Q: What does PBEsol+D3(BJ) give for HgMg3Te3Se [R3m, no. 160] (remark: doubtful: it includes the strain energy of another functional's geometry)?
A: The energy relative to the composition-weighted average of HgMg3Se4 and HgMg3Te4 in their P-43m forms is 10.97 meV per atom.